Crystal & Symmetry & System & Theory & Remark & Average Fermi velocity [10⁵ m/s] \\
\hline
Ti3Sn & Pm-3m & +1% uniaxial strain along [111], other dimensions held & HSEsol & doubtful & 2.206 \\
MgLa$_{2}$Y & I$\bar{4}$m2, tetragonal & - & mBEEF & - & 2.540 \\